Crystal & Symmetry & Case & Functional & Remark & Result \\
\hline
gas-phase reaction Ge(NMe2)2(OH)2 → Ge(NMe2)(OH)2 + NMe2 & - & - & r²SCAN-D4//PBE0-D3(BJ) & not checked against measurements & bond strength as the dissociation enthalpy at T = 298 K 264.3 kJ mol⁻¹ \\
dissociation of adsorbed AlCl4 into adsorbed AlCl3 and an adsorbed Cl atom on Al-terminated γ-TiAl(110) & - & - & RPBE//rev-vdW-DF2 & this method puts whole depositions too far uphill & ΔE_rxn (species adsorbed separately) -0.37 eV \\
AlMe3 adsorbed on bare cubic TaN(100), distorted & - & coverage 0.65 per nm², intact & rev-vdW-DF2 & the thin slab distorts; the surface is metastable, as it has a lower form & d_min(Al_ads-N_surf) 1.92 Å \\
monoclinic (P21/c) ZrO2 with Y on 6.25% and Ge on 3.12% of cation sites and compensating vacancies on 1.56% of O sites & - & stress-free, one quasi-random Zr29Y2GeO63 cell & r2SCAN & not checked against measurements & shortest edge length of the pseudo-cubic unit cell 5.183 Å; intermediate pseudocubic lattice parameter 5.226 Å; longest pseudocubic lattice parameter 5.350 Å \\
quartz (SiO2) & P3221 & substitutional hafnium on the silicon site neighboring the hydrogen interstitial, net spin 1 μB at charge 0 and 0 μB at charge -1, in a metastable form at charge 0 & r2SCAN & one charge is never the lowest (negative U); one vibration describes it poorly; such barriers missed their lab check, and real ones can be far lower & classical e⁻ capture barrier (CCD curve crossing, q_initial = 0) 0.05 eV; nonradiative electron capture barrier in the Marcus approximation, charge state 0 before capture 0.10 eV; classical hole trapping barrier from configuration-coordinate potential energy curves, defect charge -1 before capture 0.62 eV; Marcus barrier for hole capture in charge state -1 0.05 eV \\
reaction AlCpI2* → AlI2* + (Cp)* on Al/Ir-terminated IrAl(110) & - & - & rev-vdW-DF2 & further bonds break past the saddle & Al-C bond length in the transition state (breaking bond) 3.43 Å; imaginary frequency of the transition state (magnitude, rigid slab) 123 cm^-1; net charge on the adsorbate at the saddle point (Bader partitioning) -0.21 e; ZPE(TS) − ZPE(reactant state) -0.03 eV \\
elementary step CCHCC* → CHC* + C2* on Si-terminated PtSi(011) (b < a < c setting) & - & - & r²SCAN+rVV10//rev-vdW-DF2 & not checked against measurements & ΔE_rxn (species adsorbed separately) 1.42 eV \\
clean NiSi(010) surface (indexed in Pnma with b as the shortest axis) & - & P atom (in PH2; bonded to 2 H, and to 2 Si of the surface) of reacted PH3 (split into PH2 (on Si) and H (on Si)), coverage 0.89 per nm² & r²SCAN on r²SCAN+rVV10 geometries & the thin slab distorts; the surface is metastable, as it has a lower form; other products may be lower & ground-state Bader charge of P 0.34 e; final-state partial charge on P from Bader analysis, including the charge of the core hole -0.35 e; ΔN_Bader of the adsorbate (core-hole state minus ground state, overestimates charge transfer) 0.69 \\
B1 LuS & - & - & RPBE + Boltzmann transport with electron-phonon scattering & the same calculation in r2SCAN missed its lab check; the phonons aren't converged & electron-phonon resistivity ρe-ph at T = 295 K 34.6 μΩ·cm; EMFP at 295 K (ρλ product / phonon-limited resistivity) 2.81 nm \\
Ta & Im-3m & under a constant hydrostatic pressure of 8 GPa, in tension along [111], other stresses relaxed, stress and strain counted from the hydrostatic state & r2SCAN & not checked against measurements; in r2SCAN an instability sets in before the peak & ideal strength in tension (first peak of the true stress vs. strain curve) 34.9 GPa; engineering tensile strain at peak stress 37.5 % \\
gaseous SiH(NH2)2 & - & name: diamidohydridosilicon & ωB97X-D3(BJ) & - & distance between the central Si atom and a coordinating H atom 1.502 Å; distance between the central Si atom and a coordinating N atom 1.724 Å; smallest angle between Si–H and Si–N bonds at the same Si atom 104 degrees; widest H–Si–N angle 116 degrees; N–Si–N angle 106 degrees \\
bare Mo(110) surface versus an amorphous Si3N4 surface with 4.3 NH2 per nm² and 4.3 NH per nm² & - & initial uptake of MoO2Cl2 after the inhibitor benzenethiol (100 Pa; a full layer wherever it stays), precursor at 10 Pa & transition-state theory on optB88-vdW//r²SCAN+rVV10 (no better than guessing on published processes) & r2SCAN+rVV10 missed its lab check on sticking probabilities; first steps on ideal surfaces, not a film's selectivity; one patch of a glass that a learned potential made; the slab has a lower form; this approach missed its lab check on selectivity; uptake on Mo(110) may be too high & decadic logarithm of the uptake rate ratio r(Mo(110))/r(Si3N4) at 400 °C 10.1; decadic logarithm of the uptake rate ratio r(Mo(110))/r(Si3N4) at 550 °C 9.0 \\